Relaxed structures from a DFT study of vanadium (V, which isn't a vacancy) on Mg's site in MgO (Fm-3m)

They can include metastable forms, forms that only their symmetry keeps from distorting, and reference structures, such as a clean host or a free molecule. Many lattices were held, and may come from another functional. Learned potentials proposed many of the starting structures, and made any amorphous part.

A supercell with the defect (79 Mg, 80 O and 1 V atoms, charge +3), relaxed in r2SCAN:
160
Lattice="4.2038 8.4076 -8.4076 8.4076 8.4076 4.2038 8.4076 -8.4076 4.2038" pbc="T T T"
Mg 4.189 6.311 -6.305
O 6.319 6.283 -6.306
Mg 8.36 6.355 -6.306
Mg 6.296 8.416 -6.308
O 10.509 4.204 -4.399
O 8.432 2.124 -4.229
Mg 10.509 2.054 -4.156
Mg 4.204 4.204 -4.204
O 6.325 4.204 -4.231
Mg 8.363 4.204 -4.157
Mg 12.657 4.204 -4.158
O 4.204 6.303 -4.204
Mg 6.298 6.311 -4.202
O 8.432 6.283 -4.229
Mg 10.509 6.354 -4.156
O 6.311 8.405 -4.21
Mg 8.403 8.419 -4.202
O 10.507 8.394 -4.227
Mg 12.613 8.42 -4.2
O 8.403 10.51 -4.206
Mg 10.505 10.523 -4.199
O 12.609 10.51 -4.199
O 10.5 12.611 -4.197
Mg 12.595 12.611 -4.207
O 12.609 14.713 -4.199
Mg 12.613 16.803 -4.2
O 8.408 0 -2.102
Mg 10.507 -0.008 -2.093
O 12.605 0.002 -2.107
O 2.089 2.125 -2.102
Mg 4.219 2.096 -2.102
O 6.318 2.103 -2.108
Mg 8.406 2.098 -2.091
O 10.509 2.124 -2.115
Mg 12.613 2.097 -2.094
O 14.707 2.103 -2.115
O 4.227 4.204 -2.107
Mg 6.307 4.204 -2.095
O 8.437 4.204 -2.118
O 12.584 4.204 -2.121
Mg 14.72 4.204 -2.104
O 6.318 6.305 -2.108
Mg 8.406 6.31 -2.091
O 10.509 6.283 -2.115
Mg 12.613 6.311 -2.094
O 14.707 6.305 -2.115
Mg 6.308 8.399 -2.112
O 8.408 8.408 -2.102
Mg 10.507 8.416 -2.093
O 12.605 8.405 -2.107
Mg 14.704 8.4 -2.104
Mg 8.409 10.506 -2.113
O 10.497 10.51 -2.096
Mg 12.596 10.504 -2.101
O 14.727 10.532 -2.102
Mg 16.767 10.46 -2.102
Mg 10.508 12.611 -2.109
O 12.589 12.611 -2.096
Mg 14.618 12.611 -2.102
Mg 10.508 4.204 -2.008
O 10.491 -4.204 0.028
Mg 6.306 -2.051 -0.047
O 8.382 -2.125 0.025
Mg 10.518 -2.097 -0.002
O 2.102 0 0
Mg 4.202 0.012 -0.004
O 6.308 -0.013 0.024
Mg 8.412 0.012 -0.001
O 10.504 -0.002 0.006
Mg 12.611 0 0
Mg 2.113 2.098 0.001
O 4.207 2.102 -0.005
Mg 6.31 2.116 -0.004
O 8.412 2.102 0.003
Mg 10.51 2.097 0.015
O 12.612 2.104 0
Mg 14.712 2.096 -0.015
Mg 4.22 4.204 0.003
O 6.316 4.204 -0.006
Mg 8.404 4.204 0.016
O 10.515 4.204 0.022
Mg 12.611 4.204 -0.001
O 14.707 4.204 -0.024
Mg 16.819 4.204 -0.016
Mg 6.31 6.292 -0.004
O 8.412 6.305 0.003
Mg 10.51 6.311 0.015
O 12.612 6.303 0
Mg 14.712 6.311 -0.015
O 16.811 6.305 -0.003
Mg 18.913 6.292 0.005
Mg 8.412 8.396 -0.001
O 10.504 8.41 0.006
Mg 12.612 8.408 0
O 14.719 8.41 -0.006
Mg 16.811 8.396 0.002
O 18.914 8.421 -0.023
Mg 10.518 10.504 -0.002
O 12.612 10.512 0
Mg 14.705 10.505 0.002
Mg 14.714 4.204 2.005
O 4.399 -4.204 2.102
V 6.305 -4.204 2.1
O 8.21 -4.204 2.103
Mg 10.606 -4.204 2.103
O 6.305 -2.297 2.103
Mg 8.455 -2.052 2.103
O 10.496 -2.125 2.102
Mg 12.626 -2.096 2.101
O 4.227 -0.013 2.1
O 8.384 -0.013 2.104
Mg 10.519 0.008 2.104
O 12.618 0.002 2.107
Mg 6.305 0.098 2.102
Mg 4.199 2.116 2.098
O 6.306 2.12 2.102
Mg 8.412 2.116 2.106
O 10.516 2.103 2.114
Mg 12.609 2.097 2.094
O 14.713 2.124 2.115
Mg 6.306 4.204 2.102
O 8.414 4.204 2.112
Mg 10.503 4.204 2.103
O 12.639 4.204 2.12
O 16.785 4.204 2.117
O 6.306 6.287 2.102
Mg 8.412 6.292 2.106
O 10.516 6.305 2.114
Mg 12.609 6.311 2.094
O 14.714 6.283 2.115
Mg 16.817 6.309 2.091
O 18.904 6.305 2.108
O 8.384 8.421 2.104
Mg 10.519 8.399 2.104
O 12.618 8.405 2.107
Mg 14.716 8.416 2.092
O 8.383 -6.284 4.179
O 10.494 -4.204 4.174
O 8.383 -2.124 4.179
Mg 10.52 -2.098 4.205
O 12.614 -2.102 4.199
O 10.51 0 4.203
Mg 12.61 -0.012 4.2
O 14.716 0.013 4.228
Mg 10.499 2.098 4.202
O 12.637 2.125 4.23
Mg 14.714 2.051 4.156
O 16.789 2.125 4.229
O 10.525 4.204 4.233
Mg 12.564 4.204 4.158
Mg 16.861 4.204 4.157
Mg 10.498 6.31 4.202
O 12.637 6.283 4.229
O 14.713 4.204 4.402
O 12.605 -4.204 6.296
Mg 12.607 -2.116 6.302
Mg 14.713 -0.098 6.306
O 12.635 0.013 6.303
Mg 16.863 2.052 6.306
O 14.713 2.298 6.306
